1. cubic AgAu3GeSb3 in Pm-3m, no. 221: PET-OMat-S (machine-learned potential) (remark: doubtful: the cell and its end members may not have kept one structure) ΔH_mix relative to Au4GeSb3 (Pm-3m) and Ag4GeSb3 (Pm-3m) 4.828 meV atom⁻¹
2. tetragonal Ag2Au2GeSb3 in P4/mmm, no. 123: DFT (r2SCAN) (remark: doubtful: the cell and its end members may not have kept one structure) ΔH_mix relative to Au4GeSb3 (Pm-3m) and Ag4GeSb3 (Pm-3m) 5.436 meV atom⁻¹